DFT results

## CaCN₂ (space group R-3m)
HSE06, without spin-orbit coupling results
calculated band gap energy Eg of the photodiode material: 4.82 eV

## Ca₇Ge₃N₂ (space group C2/m), temperature: 300
DFT (r2SCAN) results
remark: without scattering by electrons; metallic, and in good metals electrons carry most of the heat; the lattice part leaves out scattering by electrons, so may be too high
maximum directional lattice thermal conductivity at room temperature from the Boltzmann transport equation with r2SCAN: 1.85 W m⁻¹ K⁻¹
isotopically pure average lattice thermal conductivity at room temperature (r2SCAN, BTE): 1.62 W m⁻¹ K⁻¹
r2SCAN-BTE κl ∥ a at room temperature: 1.85 W m⁻¹ K⁻¹
lattice thermal cond. κ_latt ∥ b (T = 300 K, r2SCAN, Boltzmann eq.): 1.73 W m⁻¹ K⁻¹
lattice thermal conductivity κL in the c direction at room temperature from the phonon BTE with the r2SCAN functional: 1.29 W m⁻¹ K⁻¹

## K14In4O13 (space group P21/c)
r2SCAN+rVV10 results
volume per atom: 20.2 Å^3/atom

## CaPd2As (space group Pnma), (100) surface
DFT (r2SCAN) results
surface energy γ: 0.95 J/m²

## AsN₉ (space group P2₁/c)
HSE06+D3 results
calculated band gap: 4.54 eV

## Fe₃Mn₂Ge (space group I4₁/amd)
DFT (r2SCAN) results
volume per atom: 12.4 Å^3/atom

## Mg2CdO3 (space group P-3m1)
r2SCAN+rVV10 results
net spin moment: 0.00 μB per atom

## InY₃Se₆ (space group R3)
hybrid DFT (HSE06) results
calculated minimum direct energy gap: 2.39 eV